DFT results

* amorphous InGaZnO4 with 6.9 OH per nm², band of the O-H stretch of OH bonded to Ga (one mode per cell) at the reacting site before the step O-H* + O-SiH2(NEt2)* → (O)2SiH2* + HNEt2 (earlier: SiH2(NEt2)2 binds at O-H and loses NEt2 as HNEt2), 1.2 nm² cell: r²SCAN+rVV10 (remark: such values missed their lab check in r2SCAN+rVV10; one small patch, and a learned potential made the glass) harmonic wavenumber 3796 cm-1, anharmonic wavenumber (Morse estimate) 3610 cm-1, harmonic wavenumber with D in place of H 2763 cm-1
* low-cristobalite SiO$_{2}$ (101) facet terminated by single silanols at 4.9/nm², C atom (in C9H22N3, which has no bond to the surface; bonded to H, N and 2 C; one of 2 alike) of reacted N,N'-diisopropyl-N'',N''-dimethylguanidine (turned into C9H22N3 (with H from the slab, with no bond to the surface)), adsorption density 0.61 nm⁻²: PBEsol ΔSCF on r²SCAN+rVV10 geometries (remark: not checked against measurements; other products may be lower) core-level C 1s binding-energy shift (relative to C bonded to H, N and 2 C in gaseous Hguan, a mean over 2 such atoms) 0.94 eV
* wurtzite gallium nitride, complex formed by a Ca dopant on a Ga site and interstitial F, charge -1, C1 symmetry, local vibrational mode: the 7th highest of 9, in a phonon gap: r2SCAN (remark: its lab check passed, but had no case like this) harmonic wavenumber 408 cm-1
* bare (111)-oriented copper surface, C atom (bonded to 3 H and Si; one of 2 alike) of intact adsorbed SiMe2(OMe)2, adsorption density 1.14 nm⁻²: PBEsol ΔSCF on r²SCAN+rVV10 geometries (remark: its lab check passed, but had no case like this; the hole is probably overscreened in this small cell) core-level C 1s binding energy (from the Fermi level, calibrated to one measured line) 284.76 eV
* diamond cubic Si (space group Fd-3m), Ga on Si's site next to Pt on Si's site, charge 0, spin 1/2, about Cs symmetry, nucleus: Si with 4 Si at 2.35 to 2.36 Å, 5.99 Å from the atom with the most spin, mean of 2 alike: HSE06 net spin on the atom (in its Voronoi cell) 0.019 electrons, net s spin on the atom (in its PAW sphere) 0.002 electrons, net p spin on the atom (in its PAW sphere) 0.007 electrons, net d spin on the atom (in its PAW sphere) 0.001 electrons
* hexagonal La2O3 (space group P-3m1), Si on La's site next to interstitial H, charge -2, atom: O with 3 La at 2.28 to 2.33 Å, 3.5 Å from the defect: r2SCAN Bader charge of O (ground state) -1.34 e, change in the Bader charge of O (from the perfect crystal) 0.02 e
* MgO (space group Fm-3m), vanadium (V, which isn't a vacancy) on Mg's site, net spin 2 μB at charge +1 and 3 μB at charge 0: r2SCAN mass-weighted displacement ΔQ between the charge states (+1/0) 1.11 amu^½ Å, largest displacement of an atom between the charge states (+1/0) 0.11 Å
* regular silicon–oxygen bond near the interface of SiO$_{2}$ on the polar faces of Al$_{0.25}$Ga$_{0.75}$N, 1.4 Å into the amorphous SiO2 from interface 2, the N face, (000-1), of Al0.25Ga0.75N against SiO2, total charge 0, reaction: Si-O + H2 → Si-H + H-O: HSE06 (remark: one path at one site in one model; the bonds that change differ from those named; not checked against measurements) energy of the transition state relative to the neutral site alone and H2 in the gas 2.95 eV
* the aqueous oxidation of the Si-C bond of Si(OH)2F-CH3 (a cluster model of a low-k organosilicate) by H2O2, 3 further explicit waters, etchant at 1 mol/L, multistep oxidation: ωB97M-V/C-PCM//B3LYP-D4 (remark: this method missed its lab check) Gibbs energy of the reactant complex relative to the separated reactants (25 °C) 19.1 kJ/mol, Gibbs energy of the intermediate relative to the separated reactants (adduct, 25 °C) 80.9 kJ/mol, Gibbs energy of the product complex relative to the separated reactants (25 °C) -320.3 kJ/mol
* pristine bixbyite-type In$_{2}$O$_{3}$(111), O atom (bonded to C, and to In of the surface; accepting an H bond from O) of intact adsorbed acetylacetone (enol), adsorption density 0.56 nm⁻²: r²SCAN on r²SCAN+rVV10 geometries (remark: at best metastable, as a reacted form is lower) Bader charge of O (ground state) -1.25 e, Bader charge of O (with the core hole, counting its charge) -0.74 e, adsorbate's gain of Bader electrons with the core hole (which overstates the charge transfer) 0.25
* h-boron nitride (space group P6$_{3}$/mmc), complex formed by a Si dopant on a B site and a vacant N site, at the measured lattice, charge +1, spin 1/2, about C2 symmetry, nucleus: Si with 2 N at 1.71 Å, part of the defect, 2.21 Å from the atom with the most spin: HSE06 (remark: the isotropic part lacks core polarization) principal ²⁹Si hyperfine value (smallest in size) 89.4 MHz, principal ²⁹Si hyperfine value (middle in size) 153 MHz, principal ²⁹Si hyperfine value (largest in size) 161 MHz
* Pca2₁ ZrO$_{2}$ with 12.5% Gd on cation sites, compensated by vacancies on 3.12% of O sites, (001) film, in-plane biaxial strain +2%, a single quasi-random Zr$_{28}$Gd$_{4}$O$_{62}$ configuration, best (lowest) unconstrained path found for reversing P in 32 f.u.: LDA (remark: not checked against measurements; a more distorted form of the stress-free polar phase is lower) switching barrier 21.0 meV per formula unit
* clean (010) face of orthorhombic NiSi (Pnma, shortest axis b), Co atom (bonded to H and 6 C, and to 2 Si of the surface) of intact adsorbed CoCp2, adsorption density 0.89 nm⁻²: RPBE ΔSCF on r²SCAN+rVV10 geometries (remark: its lab check passed, but had no case like this; the thin slab distorts; the surface is metastable, as it has a lower form; partly dissociated, with a bond stretched by over 18%; its calibration, in a metal, may not carry over; a bond of the surface opens; less sure for a transition metal in a compound) core-level Co 2p3/2 binding energy (from the Fermi level, calibrated to one measured line) 778.67 eV
* single Ti-for-Al substitution in the terminating Al plane of NiAl(100): RPBE on rescaled rev-vdW-DF2 geometries (remark: the same calculation in rev-vdW-DF2 missed its lab check on pure metals) segregation energy (from the like site 5.7 Å deep, negative if this site is favored) -0.20 eV
* subsurface N interstitial in Al-terminated γ-TiAl(110), indices of the four-atom cell, 1.5 N atoms/nm², most stable site 2.15 to 5 Å deep: rev-vdW-DF2 height of N above the clean surface's top atoms -5.51 Å, distance from N to the nearest Ti 2.04 Å, distance from N to the nearest Al 2.06 Å, Bader charge of N -2.15 e
* layered hexagonal ZnO with its layers held flat and S on 2.08% of the anion sites, fully relaxed Zn$_{48}$O$_{47}$S supercell: r²SCAN+rVV10 effective coordination number of Zn 4.3, mean bond length of Zn 2.024 Å, effective coordination number of O 4.3, mean bond length of O 2.022 Å, effective coordination number of S 4.8, mean bond length of S 2.274 Å